We ran DFT-PBEsol on RuCo2NiSi8 in Cm (-1% uniaxial strain along [001]) and found that its maximum first-shell bond length around ruthenium is 2.433 angstrom and its average Poisson strain is 0.372 %.
We ran rev-vdW-DF2 on ScHO₂ in Cmc2₁ (remark: without LO-TO splitting) and found that its ω_max(Γ) is 3085 cm^-1.
We ran DFT-PBEsol on CuRuNb₂ in P4mm and found that its electronic DOS in a window of about ±0.2 eV centered on the Fermi energy is 0.671 states/eV per atom, its ⟨v_F⟩ is 3.457 10⁵ m/s, its unscreened plasma energy averaged over polarisation directions is 4.355 eV, its ħω_p,ab is 4.481 eV, its bare c-axis plasma frequency ω_p,c is 4.091 eV and its directionally averaged resistivity–mean free path product is 12.38 10⁻¹⁶ Ω m².
When ordered Ge₀.₅Si₀.₅O₂ in C2 (at 6 GPa) is calculated with HSE06@PBE, the calculated energy band gap is 6.21 eV.
We ran DFT-PBE on Ti₂PbSrO₆ in I4̄2m (+1.5% biaxial strain in the (110) plane) and found that its E_strain is 4.996 meV atom⁻¹ and its average in-plane stress (tensile positive) is 4.472 GPa.
We ran DFT-r2SCAN on HfSiC₂ in P3m1 (remark: doubtful) and found that its ΔE_f is -0.23 eV/atom.
We ran rigid-ion Morse (force field) on SnSi₂O₆ in C222 and found that its cell volume per atom is 16.8 Å^3/atom.
When In5P3As2 in I-4m2 (+1% uniaxial strain along [100]) is calculated with DFT-PBE, the cell length c is 30.05 angstrom, the calculated density is 4.877 g cm⁻³, the average nearest-neighbour interatomic distance is 2.610 angstrom, the smallest first-neighbour distance of phosphorus is 2.595 angstrom, the maximum first-shell bond length around phosphorus is 2.605 angstrom and the average Poisson strain is -0.264 %.